First-principles data

Crystal & Case & Functional & Remark & Log10 of the zero-point-corrected reverse rate per second (at 125 °C) & Log10 of the zero-point-corrected reverse rate per second (at 400 °C) \\
\hline
near-interface C dangling bond (top-layer C_Si, three C–C back bonds) in model 4 of polar-face 4H-SiC/SiO$_{2}$ & 0.9 Å into the 4H-SiC from interface 1, the Si face, (0001), of 4H-SiC against SiO2, total charge 0, reaction: C-Cl + H2O → C-OH + HCl & RPBE + transition-state theory with a kT/h prefactor & one path at one site in one model; an end point may not be fully relaxed; not checked against measurements & -15.6 & -3.7 \\
an O vacancy near the interface of SiO2 on Si0.75Ge0.25(001) strained to Si & 5.7 Å into the amorphous SiO2 from interface 1, total charge 0, reaction: Si-Si + HCl → Si-Cl + H-Si & HISS + transition-state theory with a kT/h prefactor & one path at one site in one model; an end point may not be fully relaxed; may include a change elsewhere in the stack; more than one step, with one saddle converged; not checked against measurements & -25.4 & -9.5 \\
Si(001)/SiO$_{2}$ interface, model 2 & Si dangling bond (backed by three Si, a model of the Pb1 centre) near the interface, 1.1 Å into the Si from interface 2, total charge 0, reaction: Si• + HF → Si-F + H & LC-ωPBE + transition-state theory with a kT/h prefactor & one path at one site in one model; the released atom ends up bonded, not free; an end point may not be fully relaxed; the products have a lower arrangement; not checked against measurements & -6.6 & 1.6 \\
near-interface Si dangling bond (back bonds: 2 Si, 1 O) in HfO$_{2}$ on Si(001) & 0.4 Å into the Si from interface 1, the upper (001) face of Si against HfO2, total charge 0, reaction: Si• + H2S → Si-SH + H & LC-ωPBE + transition-state theory with a kT/h prefactor & one path at one site in one model; the bonds that change differ from those named; the released atom ends up bonded, not free; not checked against measurements & 4.6 & 8.2 \\
•Si≡O3 defect near the interface of SiO$_{2}$ on Si-strained Si$_{0.5}$Ge$_{0.5}$(001) & 3.6 Å into the amorphous SiO2 from interface 2, total charge 0, reaction: Si-H + NH3 → Si-NH2 + H2 & HISS + transition-state theory with a kT/h prefactor & one path at one site in one model; an end point may not be fully relaxed; the products have a lower arrangement; not checked against measurements & -10.1 & -0.5 \\